DFT results

* LaYNb4Ru6 (I4/mmm): LDA (VWN) (remark: doubtful: it includes the strain energy of another functional's geometry) formation energy referenced to the P4/mmm phases of YNb2Ru3 and LaNb2Ru3 16.48 meV per atom